Task: estimate the DFT (PBEsol) result for RbCdAlBr₆ in P312 (remark: without LO-TO splitting).
Answer: top zone-centre optical mode 303 cm⁻¹

Q: What does r²SCAN+D3(BJ) give for GaOF in R3m (pressurized to 6 GPa) (remark: without LO-TO splitting)?
A: The top zone-centre optical mode is 601 cm⁻¹.

Task: estimate the DFT (PBEsol) result for ZnMn2SnO6 in R3 (remark: without LO-TO splitting).
Answer: top zone-centre optical mode 575 cm⁻¹

Q: What does PET-OMAD-S (machine-learned potential) give for IrPtAl₂ in Cmme (remark: without LO-TO splitting)?
A: The top zone-centre optical mode is 423 cm⁻¹.